DFT results

Crystal	Case	Method	Remark	¹⁷O C_Q [MHz]
amorphous InGaZnO4	O atom (bonded to 1 In and 3 Zn; 3.70 Å from the defect) at interstitial H (charge +1; as a hydroxyl; nearest metals Ga at 2.3 Å, Zn at 2.4 Å, Zn at 2.6 Å, In at 2.8 Å and In at 2.8 Å)	LAK on r2SCAN geometries	such values missed their lab check; a learned potential made the glass; includes a lasting rearrangement of the glass; the sign means little, as η is near 1	1.62